{"compound": "reaction Ru(C6H6)(chd)* → Ru(chd)* + C6H6* on Ru(0001)", "system": "chd: 1,3-cyclohexadiene", "method": "rev-vdW-DF2", "remark": "this method puts whole depositions too far uphill", "ΔrE for separately adsorbed species [eV]": -2.52}
{"compound": "reaction Mo(acac)* → Mo* + acac* on Mo(111)", "system": "acac: acetylacetonate", "method": "r2SCAN+rVV10//rev-vdW-DF2", "remark": "this method puts whole depositions too far uphill", "ΔrE for separately adsorbed species [eV]": -0.05}